Simulation summary

compound  symmetry  case  theory  result
NbWSi4  F222  -  PET-OMat-S (machine-learned potential)  softest optical mode frequency at q = 0 (negative if unstable) 166.3 cm^-1
tetragonal Ruddlesden-Popper Sr3Hf2O7  -  -1.2% uniaxial strain along [110]  DFT-PBE  V/N 14.9 Å^3/atom
ordered Ta0.5Nb0.5Mn2  F-43m  -  WC  density of states within about 0.2 eV of the Fermi energy 1.558 states/eV per atom; spin polarization ratio near the Fermi energy -8.06 %; largest on-site spin moment 0.355 Bohr magnetons
brownmillerite-type Sr2In2O5  -  -  MACE-MPA-0+D3(BJ) (machine-learned potential)  formation energy from the elements -2.34 eV/atom